Computed values

Compound  Space group  Theory  Remark  Theoretical least direct gap [eV]
CsNd2CuS4  Cmcm  hybrid DFT (HSE06)  4f levels left out  1.85